DFT results

transition-state theory on optB88-vdW//r²SCAN+rVV10 run on clean (0001) surface of ruthenium, reaction Ru(dmbd)(CO)3 → Ru(dmbd)(CO)2* + CO* (Ru(dmbd)(CO)3 = tricarbonyl(2,3-dimethylbutadiene)ruthenium) at a full inhibitor layer of pyridine (bound by pyridine → pyridine*; 2.5 per nm²), less one molecule per cell,, 1.57 nm² cell, gas at 10 Pa (remark: not checked against measurements; an unconfirmed saddle; with estimated vibrations) finished: kB T² d ln k/dT for the reaction from the adsorbed state at 250 °C = 0.07 eV, lg(k/s⁻¹) for the reaction starting from the adsorbed state, 250 °C = 12.4, log10(k_rev/s⁻¹) at 250 °C = 7.5, log10 of the reaction probability at 250 °C = 0.0
DFT-HSE06 run on rutile germanium dioxide, N dopant on an O site, charge +2, spin 1/2, about C1 symmetry, nucleus: O with 1 N at 1.41 Å and 3 Ge at 1.98 to 2.18 Å, 1.41 Å from the atom with the most spin (remark: this charge is never the stable one) finished: Np↑ − Np↓ in the atom's PAW sphere = 0.036 electrons
r²SCAN with HSE06 band edges run on wurtzite aluminum nitride (P6_3mc), interstitial Pt (remark: a lower state may be missing; not converged with the cell's size; spin-orbit coupling matters here, and is left out; less sure for a partly filled d or f shell; the host's gap may be too narrow) finished: (0/2-) transition level above the valence band = 5.23 eV, (0/2-) transition level below the conduction band = 0.36 eV
ωB97M(2)//PBE0-D3(BJ) run on gas-phase reaction Sc(iPr)Cl2 → ScCl2 + iPr (remark: not checked against measurements) finished: BDE_298 = 262.2 kJ mol⁻¹
DFT-PBEsol run on cobalt (P6_3/mmc), (10-10) surface plane, 17.0 Å slab, relaxed in the 1×1 cell, cut between atomic planes 1.42 Å apart finished: WF = 4.85 eV; vs experiment: Co (hcp, P63/mmc): work function 5 eV
DFT-HSE06 run on near-interfacial V_O in model 2 of an amorphous SiO2/InGaZnO4 bilayer, both layers amorphous, 4.4 Å into the amorphous InGaZnO4 from interface 2, at a site bonded to 1 Ga + 1 In + 1 Zn (remark: one site in one model; one charge is only metastable; the glass itself may hold the carrier; the defect moves or rebonds away from this site; not converged with the cell's size; a lower structure may be missing; this method missed its lab check) finished: +2/0 CTL referenced to the VBM of amorphous InGaZnO4 = 3.22 eV, separation between the amorphous InGaZnO4 conduction-band edge and the +2/0 trap level, EC − Et = -0.60 eV, +2/0 CTL referenced to the VBM of amorphous SiO2 = 3.97 eV, separation between the amorphous SiO2 conduction-band edge and the +2/0 trap level, EC − Et = 3.50 eV
rev-vdW-DF2 run on Rh(CH2CHCH)(CO)2* dissociation into Rh(CO)2* and CH2CHCH* on the Al/Rh-terminated RhAl(110) surface (remark: the saddle has no imaginary mode on a rigid slab) finished: rhodium-carbon distance in the activated complex (bond being broken) = 2.90 angstrom, Bader charge on the adsorbate in the transition state (net) = -1.70 e, ΔE_ZPE‡ for the forward reaction = -0.07 eV
DFT-r2SCAN run on N on O's site with added H near the interface of amorphous Al2O3 on amorphous InGaZnO4, 2.5 Å into the amorphous InGaZnO4 from interface 1 (remark: one site in one model; the glass itself may hold the carrier; the passivant doesn't stay bonded at the defect; includes a wider rearrangement of the stack; the same calculation in HSE06 missed its lab check) finished: +4/0 CTL referenced to the VBM of amorphous InGaZnO4 = 0.70 eV
HSE06 on r²SCAN geometries run on amorphous In-Ga oxide (In:Ga = 2:1), In atom (bonded to 6 O at 2.02 to 2.62 Å), defect-free, quenched sample 2 (remark: such values missed their lab check, which had only other elements; a learned potential made the glass) finished: QCC C_Q for In-115 = 268 MHz
DFT-r2SCAN run on interstitial F at the coincidence interface of C54 TiSi2(001) with Ru(0001), one solute atom per 0.79 nm², matched at 1:3 surface cells, rotated by 29.9°, Ru strained by 2% and 1.4%, with a the shortest axis and c the longest (remark: this method missed its lab check; an idealized interface, with no sites tried inside the Ru; the conductor would break within itself first) finished: Rice-Wang change in work of separation per solute atom, solute on the Ru fracture surface (negative if embrittling) = -2.60 eV, change in the Griffith work of interfacial separation due to the solute (solute on the Ru fracture surface) = -0.53 J/m²
ωB97M-V/C-PCM//B3LYP-D4 with no outer waters and a literature proton hydration energy run on the aqueous equilibrium [NbO(H3SiO4)(OH)2(H2O)2] ⇌ [NbO(H3SiO4)(OH)3(H2O)]⁻ + H⁺, ligand, in any protonation state: silicate (remark: the same calculation in ωB97M-V/SMD missed its lab check) finished: −log₁₀ Ka (T = 25 °C) = 5.8
HSE06 on r²SCAN geometries run on amorphous Ga2O3, Ga atom (neighbours O at 1.87, 1.87 and 1.87 Å; H at 1.64 Å; nearest metal Ga at 3.09 Å; 1.64 Å from the defect) at an O vacancy holding one H (charge 0; as H on metal; the missing O was bonded to 3 Ga; nearest metals Ga at 1.8 Å, Ga at 2.2 Å, Ga at 2.2 Å, Ga at 3.0 Å and Ga at 3.2 Å) (remark: a learned potential made the glass; this form is never the stable one in HSE06) finished: atomic s spin population ρs in the PAW sphere = 0.063 electrons, np↑ − np↓ within the atomic PAW sphere = 0.051 electrons, atomic d spin population ρd within the PAW radius = 0.005 electrons
r²SCAN+rVV10 run on amorphous SiO2 with 4.1×10¹⁴ OH/cm², reaction O-H* + SiMe3(NEt2) → O-SiMe3* + HNEt2 (SiMe3(NEt2) = (diethylamino)trimethylsilane), 1.45 nm² cell (remark: this method missed its lab check on barriers; one patch of a glass that a learned potential made; the reference surface relaxed to a lower form; the slab has a lower form) finished: TS energy relative to separated reactants = -0.66 eV, highest energy barrier from a minimum lying on the path itself = 0.62 eV
HSE06-D3(BJ)//r²SCAN+rVV10 run on clean α-Al2O3(0001) surface, reaction Al(dmae)2* + Hdmae(g) → Al(dmae)3* + H* (on O) (dmae = 2-dimethylaminoethoxide) at a top Al atom (originally bonded to 3 O), 1.37 nm² cell (remark: not checked against measurements; a state may be metastable; crowded by its periodic images) finished: reaction energy for uptake of the ligand = -1.73 eV
r²SCAN ΔSCF on r²SCAN+rVV10 geometries run on bare monoclinic ZrO2(-111), C atom (bonded to O and 2 C, and to O of the surface) of intact adsorbed acetylacetone (enol), coverage 0.75 per nm² (remark: not checked against measurements; at best metastable, as a reacted form is lower) finished: C 1s core-level binding energy shift ΔEB referenced to C bonded to O and 2 C in the free Hacac molecule (1.31, 1.38 and 1.49 Å from its heavy neighbors) = 0.07 eV, initial-state part of the C 1s shift (relative to C bonded to O and 2 C in gaseous Hacac, 1.31, 1.38 and 1.49 Å from its heavy neighbours) = 1.19 eV, final-state (screening) part of the C 1s shift (relative to C bonded to O and 2 C in gaseous Hacac, 1.31, 1.38 and 1.49 Å from its heavy neighbours) = -1.12 eV
DFT-HSE06 run on N on O's site in amorphous In-Zn oxide (In:Zn = 1:5), mean over 3 sites with 1 In + 3 Zn around the defect's anion, Fermi level at the conduction band minimum, against ½N2 and ½O2 (remark: a learned potential made the glass; not checked against measurements, and a related check on crystals missed) finished: E_f (q = -1) = 3.95 eV
optB88-vdW//rev-vdW-DF2 run on Rh(Me-amd)(CO)2 adsorbed on Si-terminated MnP-type RhSi(011) (axes b < a < c), Me-amd: N,N'-dimethylacetamidinate (remark: the same calculation in rev-vdW-DF2 missed its lab check on binding energies; some starts fell apart, so it may be short-lived) finished: Gibbs free energy change on adsorption (harmonic) at 200 °C and 10 Pa = -2.01 eV, Gibbs free energy change on adsorption (harmonic) at 300 °C and 10 Pa = -1.68 eV, Gibbs free energy change on adsorption (harmonic) at 400 °C and 10 Pa = -1.36 eV
RPBE//r²SCAN+rVV10 run on bare tetragonal SrTiO3(001), SrO-ended, etch step CF3I(g) → CF3 (on 1 O and 2 Sr) + I (on 2 Sr) (CF3I breaking its C-I bond), 1.21 nm² cell (remark: not checked against measurements) finished: activation energy from the adsorbed state = 1.94 eV, TS energy relative to separated reactants = 1.42 eV, barrier height for the reverse reaction = 4.54 eV
r²SCAN+rVV10 run on Ca-doped tetragonal (P42/nmc) HfO2 with Ca on 9.38% of cation sites and compensating vacancies on 4.69% of O sites, stress-free, one quasi-random Hf29Ca3O61 cell (remark: the tetragonal cell is distorted, and is tetragonal only on average; nearer to cubic than to tetragonal) finished: mean Bader charge on Ca atoms = 1.60 e, mean Bader charge on Hf atoms = 2.73 e, mean Bader charge on O atoms = -1.38 e
HSE06 on r²SCAN geometries run on amorphous In-Ga-Zn oxide (In:Ga:Zn = 2:1:1), O atom (bonded to 3 In; 3.27 Å from the defect) at an O vacancy holding one H (charge +1; as H on metal; the missing O was bonded to 1 In, 1 Ga and 1 Zn; nearest metals Ga at 1.8 Å, In at 2.3 Å, Zn at 2.6 Å, Ga at 3.3 Å and Zn at 3.5 Å) (remark: such values missed their lab check; a learned potential made the glass) finished: ¹⁷O quadrupolar coupling constant C_Q = 4.78 MHz
DFT-PBEsol run on h-BN-like AlN with 8.33% La substitution on the cation sublattice, layers constrained to be planar, clamped to the wurtzite phase's (0001) plane at 0% biaxial strain, one quasi-random Al44La4N48 cell (remark: not checked against measurements) finished: a-axis lattice parameter = 3.187 angstrom, c = 4.684 angstrom
DFT-r2SCAN run on m-hafnium oxide, interstitial H, charge -1, C1 symmetry, local vibrational mode: the 3rd highest of 3 finished: kinetic energy distribution (KED) fraction for the H atom in the defect = 0.80, fraction of the mode's kinetic energy on one O atom 2.17 Å from the defect H atom = 0.09, fraction of the mode's kinetic energy on one O atom 2.24 Å from the defect H atom = 0.06
scalar-relativistic r²SCAN run on isolated neutral S–Ir atom pair, lowest electronic state found, the interaction energy over the bare nuclei's repulsion (remark: not checked against measurements; lacks spin-orbit coupling, which matters here) finished: interatomic screening function at 1 Å separation = 0.00698, interatomic screening function at 1.1 Å separation = 0.00467, interatomic screening function at 1.2 Å separation = 0.00302, interatomic screening function at 1.3 Å separation = 0.00187, interatomic screening function at 1.4 Å separation = 0.00105, interatomic screening function at 1.5 Å separation = 0.000477
r²SCAN+rVV10 run on pristine molybdenum (110) substrate, surface Mo atom (bonded to H and 10 Mo; level with the adsorbate-free surface's top heavy atom; one of 2 alike) beside reacted Mo(C6H6)2 (split into C12H11Mo (on Mo) and H (on Mo)), coverage 0.89 per nm² (remark: other products may be lower) finished: Mo–H bond length = 1.93 angstrom, d_min(Mo–Mo) = 2.63 angstrom, Mo-Mo bond length (max) = 3.15 angstrom